Simulation summary

| Crystal | Space group | Method | Result |
|---|---|---|---|
| monoclinic CsRb5H6 | C2/m, #12 | r2SCAN+rVV10 | electron effective mass 0.50 m_e |
| orthorhombic Y3ScIn | Cmcm, #63 | r²SCAN | electrons outside the atoms per formula unit 0.20 |
| orthorhombic Ra2GdCu2CoO7 | Pmmm, #47 | r2SCAN+U | magnetic moment 0.00 μB/atom |
| monoclinic Ag2CuAlO4 | P2/m, #10 | r2SCAN+U | quadrupole coupling size (Al) 3.73 MHz; highest NQR line (Al) 1.11 MHz |